We ran DFT (PBE) on VTaCSi (No. 160) ((0001) plane strained biaxially by +2.4%) and found that its volume per atom is 13.3 Å³ per atom.